An ordered monolayer of the alkyne C6H10 (R-C≡CH → RCC* + ½ H2, R = butyl) on pristine Ta(110) (3.72 molecules per nm², 2 per cell) was studied in BEEF-vdW on rev-vdW-DF2 geometries (remark: this kind of calculation missed its lab check; such changes were mostly too negative), where its WF shift vs. uncoated substrate equals -0.82 eV. An ordered monolayer of the alcohol C12H26O (R-OH → RO* + H*, R = dodecyl, H* on a surface anion) on clean wz-ZnO(101̄0) surface (2.98 molecules per nm², 1 per cell) was studied in optB88-vdW on rev-vdW-DF2 geometries (remark: this kind of calculation missed its lab check; such changes were mostly too negative), where its WF shift vs. uncoated substrate (flat-band vacuum-level step) equals -0.76 eV. An ordered monolayer of the phosphonic acid C18H39O3P (R-PO(OH)2 → RPO3H* + ½ H2, R = octadecyl) on pristine W(110) (4.72 molecules per nm², 1 per cell) was studied in r2SCAN+rVV10 on rev-vdW-DF2 geometries (remark: this kind of calculation missed its lab check; such changes were mostly too negative), where its WF shift vs. uncoated substrate equals -3.25 eV. Within optB88-vdW on rev-vdW-DF2 geometries, an ordered monolayer of the carboxylic acid C7HF5O2 (R-COOH → RCOO* + ½ H2, R = pentafluorophenyl) on clean NiAl(110) surface (4.33 molecules per nm², 2 per cell) (remark: this kind of calculation missed its lab check; such changes were mostly too negative; noisy by about 0.05 eV) is found to have a WF shift vs. uncoated substrate of -0.08 eV. An ordered monolayer of the amine C8H19N (R-NH2 → RNH2*, R = octyl) on bare WC(0001), ending in W (5.47 molecules per nm², 2 per cell) was studied in BEEF-vdW on rev-vdW-DF2 geometries (remark: this kind of calculation missed its lab check; such changes were mostly too negative), where its WF shift vs. uncoated substrate equals -3.02 eV. Within rev-vdW-DF2, an ordered monolayer of the phosphonic acid C8H19O3P (R-PO(OH)2 → RPO3H* + ½ H2, R = octyl) on pristine Pd(111) (5.09 molecules per nm², 1 per cell) (remark: this kind of calculation missed its lab check; r2SCAN+rVV10's magnetism here may be an artefact; such changes were mostly too negative) is found to have a WF shift vs. uncoated substrate of -1.66 eV. Within r2SCAN+rVV10 on rev-vdW-DF2 geometries, an ordered monolayer of the carboxylic acid C8H8O2 (R-COOH → RCOO* + H*, R = benzyl, H* on a surface anion) on clean AlN(101̄0) surface (2.59 molecules per nm², 2 per cell) (remark: this kind of calculation missed its lab check; such changes were mostly too negative) is found to have a WF shift vs. uncoated substrate (flat-band vacuum-level step) of -1.43 eV. Within BEEF-vdW on rev-vdW-DF2 geometries, an ordered monolayer of the amine C6H7N (R-NH2 → RNH2*, R = phenyl) on bare tetragonal SrTiO3(001), TiO2-ended (3.3 molecules per nm², 1 per cell) (remark: this kind of calculation missed its lab check; such changes were mostly too negative) is found to have a WF shift vs. uncoated substrate (flat-band vacuum-level step) of -1.46 eV. Within BEEF-vdW on rev-vdW-DF2 geometries, an ordered monolayer of the thiol C12H26S (R-SH → RS* + H*, R = dodecyl, H* on a surface anion) on bare Ga₂O₃(010) in its β phase (1.46 molecules per nm², 1 per cell) (remark: this kind of calculation missed its lab check; such changes were mostly too negative) is found to have a WF shift vs. uncoated substrate (flat-band vacuum-level step) of -1.32 eV. An ordered monolayer of the carboxylic acid C13H10O2 (R-COOH → RCOO* + ½ H2, R = biphenyl-4-yl) on pristine Co(0001) (4.76 molecules per nm², 2 per cell) was studied in rev-vdW-DF2 (remark: this kind of calculation missed its lab check; such changes were mostly too negative), where its WF shift vs. uncoated substrate equals -1.83 eV. Within optB88-vdW on rev-vdW-DF2 geometries, an ordered monolayer of the alcohol C10H5F17O (R-OH → RO* + H*, R = 1H,1H,2H,2H-perfluorodecyl, H* on a surface anion) on bare rutile SnO2(110) (2.33 molecules per nm², 1 per cell) (remark: this kind of calculation missed its lab check; sensitive to the slab's thickness; such changes were mostly too negative) is found to have a WF shift vs. uncoated substrate (flat-band vacuum-level step) of -0.28 eV. An ordered monolayer of the alkene C10H20 (C-H* + R-CH=CH2 → C-CH2CH2R*, R = octyl) on H-passivated diamond(111) surface, with every outermost C atom capped by one H (5.21 molecules per nm², 2 per cell) was studied in rev-vdW-DF2 (remark: this kind of calculation missed its lab check; such changes were mostly too negative), where its WF shift vs. uncoated substrate (flat-band vacuum-level step) equals -0.43 eV.